DFT results

amorphous SiO$_2$ with 4.1 OH/nm², reaction [C5H7O2]* + MoF6 → F* + [C5H7O2]MoF5* at a full inhibitor layer of acetylacetone (enol) (bound by Hacac → C5H7O2* + H*; 0.7 per nm²), 1.45 nm² surface unit cell
functional: rev-vdW-DF2//r2SCAN+rVV10
remark: not checked against measurements; an unconfirmed saddle; one patch of a glass that a learned potential made; the slab has a lower form
saddle-point energy relative to the isolated reactants: 0.40 eV
transition-state energy relative to the adsorbed state: 1.00 eV